Crystal & Space group & Case & Method & Result \\
\hline
Al$_{2}$Ir$_{3}$Mn & P4/mmm & neutral Va$_{\mathrm{Mn}}$ defect, periodic cell with 24 atoms & PBEsol+DMFT & highest long-lived on-site d-electron moment in the paramagnetic (PM) phase 3.753 μB; largest unscreened (instantaneous) d-shell local moment 3.897 μB \\
CrCu$_{2}$GaO$_{4}$ & C2/m & - & PBEsol+DMFT & highest long-lived on-site d-electron moment in the paramagnetic (PM) phase 2.920 μB; largest unscreened (instantaneous) d-shell local moment 3.064 μB \\
C$_{3}$Cr$_{2}$Y$_{2}$(010) & C2/m & 6.7 Å thick film & PBEsol+DMFT & highest long-lived on-site d-electron moment in the paramagnetic (PM) phase 0.534 μB; largest unscreened (instantaneous) d-shell local moment 1.945 μB; quasiparticle mass renormalisation 1.264 \\
BaCo$_{2}$Si$_{2}$ & - & slab model of the (101) surface, ca. 11 Å thick, in the ordered crystal's own setting & PBEsol+DMFT & highest long-lived on-site d-electron moment in the paramagnetic (PM) phase 0.177 μB; largest unscreened (instantaneous) d-shell local moment 1.362 μB; quasiparticle mass renormalisation 1.265 \\
Co$_{3}$Cr & Pm-3m & - & PBEsol+DMFT & highest long-lived on-site d-electron moment in the paramagnetic (PM) phase 0.600 μB; largest unscreened (instantaneous) d-shell local moment 2.128 μB; quasiparticle mass renormalisation 1.601 \\
Br$_{4}$Mo & C2/m & neutral Va$_{\mathrm{Br}}$ defect (site 2 of 3), periodic cell with 30 atoms & PBEsol+DMFT & highest long-lived on-site d-electron moment in the paramagnetic (PM) phase 0.969 μB; largest unscreened (instantaneous) d-shell local moment 1.930 μB \\
L12 Fe$_{3}$Ga & - & Ag$_{\mathrm{Fe}}$ defect, substituted fraction x = 1/24 & PBEsol+DMFT & highest long-lived on-site d-electron moment in the paramagnetic (PM) phase 1.889 μB; largest unscreened (instantaneous) d-shell local moment 2.380 μB \\
MnSiSm(100) & P4/nmm & 3.9 Å thick film & PBEsol+DMFT & highest long-lived on-site d-electron moment in the paramagnetic (PM) phase 2.953 μB; largest unscreened (instantaneous) d-shell local moment 3.246 μB \\
VTaCSi & P-3m1 & N substituting for C (next to 6 V), 1 in 8 & PBEsol+DMFT & highest long-lived on-site d-electron moment in the paramagnetic (PM) phase 0.157 μB; largest unscreened (instantaneous) d-shell local moment 1.784 μB \\
D019 SnTi$_{3}$ & P6$_{3}$/mmc & - & PBEsol+DMFT & highest long-lived on-site d-electron moment in the paramagnetic (PM) phase 0.264 μB; largest unscreened (instantaneous) d-shell local moment 1.692 μB \\
Ir$_{3}$PdPt$_{2}$ & P-1 & - & PBEsol+DMFT & highest long-lived on-site d-electron moment in the paramagnetic (PM) phase 0.045 μB; largest unscreened (instantaneous) d-shell local moment 0.794 μB; quasiparticle mass renormalisation 1.012 \\
CN$_{2}$Ni & Cmcm & P$_{\mathrm{N}}$ defect, substituted fraction x = 1/16 & PBEsol+DMFT & highest long-lived on-site d-electron moment in the paramagnetic (PM) phase 1.719 μB; largest unscreened (instantaneous) d-shell local moment 1.806 μB \\
Cl$_{2}$Co$_{2}$O$_{3}$Te & P2$_{1}$/m & 2D form, N = 2 layers & PBEsol+DMFT & highest long-lived on-site d-electron moment in the paramagnetic (PM) phase 2.882 μB; largest unscreened (instantaneous) d-shell local moment 2.905 μB \\
Pt3Ni5 & C2/m & Au substituting for Ni (next to 9 Ni and 3 Pt), 1 in 15 & PBEsol+DMFT & highest long-lived on-site d-electron moment in the paramagnetic (PM) phase 0.470 μB; largest unscreened (instantaneous) d-shell local moment 1.057 μB \\
CoPt2Ni3 & P3m1 & (11-20) surface, 3.9 Å film & PBEsol+DMFT & highest long-lived on-site d-electron moment in the paramagnetic (PM) phase 1.720 μB; largest unscreened (instantaneous) d-shell local moment 1.942 μB; quasiparticle mass renormalisation 3.683 \\
As$_{2}$Co$_{3}$FeLa$_{2}$N$_{2}$ & Cm & - & PBEsol+DMFT & highest long-lived on-site d-electron moment in the paramagnetic (PM) phase 0.970 μB; largest unscreened (instantaneous) d-shell local moment 2.024 μB; quasiparticle mass renormalisation 1.745 \\
CuFe$_{3}$Pt$_{4}$ & P4/mmm & Mn$_{\mathrm{Fe}}$ defect (site 2 of 2), 16.7% Mn substitution & PBEsol+DMFT & highest long-lived on-site d-electron moment in the paramagnetic (PM) phase 3.588 μB; largest unscreened (instantaneous) d-shell local moment 3.755 μB \\
CoFe$_{6}$Pt & I4/mmm & - & PBEsol+DMFT & highest long-lived on-site d-electron moment in the paramagnetic (PM) phase 2.277 μB; largest unscreened (instantaneous) d-shell local moment 2.599 μB \\
Co$_{4}$Ni$_{3}$(0001) & P6$_{3}$/m & 5.9 Å thick film & PBEsol+DMFT & highest long-lived on-site d-electron moment in the paramagnetic (PM) phase 1.288 μB; largest unscreened (instantaneous) d-shell local moment 1.766 μB; quasiparticle mass renormalisation 3.095 \\
ErGeTi & - & slab model of the (001) surface, thickness of about 8 Å, with substitution of the outermost Er by La & PBEsol+DMFT & highest long-lived on-site d-electron moment in the paramagnetic (PM) phase 0.432 μB; largest unscreened (instantaneous) d-shell local moment 1.659 μB; quasiparticle mass renormalisation 1.442 \\
La3CrAlS7 & P63 & - & PBEsol+DMFT & highest long-lived on-site d-electron moment in the paramagnetic (PM) phase 3.800 μB; largest unscreened (instantaneous) d-shell local moment 3.938 μB \\
MnCo5Al4 & P4/mmm & neutral Al vacancy (site 1 of 2), 40-atom cell & PBEsol+DMFT & highest long-lived on-site d-electron moment in the paramagnetic (PM) phase 3.449 μB; largest unscreened (instantaneous) d-shell local moment 3.635 μB \\
Ag$_{2}$O$_{4}$SiZn & Pc & Ni$_{\mathrm{Si}}$ defect, substituted fraction x = 1/4 & PBEsol+DMFT & highest long-lived on-site d-electron moment in the paramagnetic (PM) phase 2.642 μB; largest unscreened (instantaneous) d-shell local moment 2.718 μB \\
BaLa$_{2}$O$_{12}$SrTi$_{4}$ & I4/mmm & - & PBEsol+DMFT & highest long-lived on-site d-electron moment in the paramagnetic (PM) phase 0.176 μB; largest unscreened (instantaneous) d-shell local moment 1.262 μB; quasiparticle mass renormalisation 1.373 \\